formula	space group	case	theory	remark	result
LaYGaAl	F-43m	Ge on the Al site, 1 out of 16	hybrid DFT (HSE06)	-	substitution energy -0.59 eV
Mn<sub>2</sub>V<sub>3</sub>O<sub>8</sub>	C2/m	Fe on the Mn site, 1 out of 4	hybrid DFT (HSE06)	doubtful: it includes the strain energy of another functional's geometry	substitution energy 1.27 eV
YTlSeTe	R3m	neutral Y vacancy, cell size N<sub>atoms</sub> = 28	hybrid DFT (HSE06)	-	calculated largest spacing between adjacent energy levels near the Fermi level 1.600 eV; calculated highest occupied to lowest unoccupied eigenvalue gap 0.000 eV
Ti2Si	I4/mcm	(100) surface, 12.2 Å film	DFT-PBEsol	-	surface energy σ 2.90 J m⁻²
CuAgHfP<sub>2</sub>	Cm	-	DFT-PBEsol	-	mean density of states in a window of roughly ±0.4 eV centred on E<sub>F</sub> 0.145 states/eV per atom; Cu<sub>2</sub>HfP<sub>2</sub>–Ag<sub>2</sub>HfP<sub>2</sub> mixing energy (P-3m1 endmembers as reference) 36.65 meV/atom
Y<sub>2</sub>AuSi<sub>2</sub>	P4/mbm	(1 0 0) surface plane, 6.8 Å thick	DFT (LDA)	-	WF 3.09 eV
Sr<sub>4</sub>CaCdP<sub>2</sub>Bi<sub>2</sub>	P4/mmm	-	DFT (r2SCAN)	-	atomic volume 34.6 Å3/atom
RhPt	P4/nmm	-	DFT (r2SCAN)	-	atomic volume 14.5 Å3/atom